Simulation summary

Within HSE06 ΔSCF on r²SCAN geometries, F_{O} in bixbyite In2O3 (Ia-3, #206) (charge +1, atom: In with 5 O at 2.12 to 2.17 Å and 1 F at 2.29 Å, 2.3 Å from the defect) (remark: such values missed their lab check, which had only other elements) is found to have a core-level In 3d binding-energy shift (relative to the same site in the perfect crystal) of 0.66 eV and a core-level In 3d binding-energy shift (relative to the mean over In's sites in the perfect crystal) of 0.62 eV.